DFT results

tetragonal HfZr₂O₆ (I4/mmm, #139), under 12 GPa by PBEsol → average volume per atom 10.3 Å^3/atom